Within r2SCAN+rVV10, TlMgAuSe₂ (P2/c) is found to have an energy spacing of the two uppermost valence bands of 0.22 eV.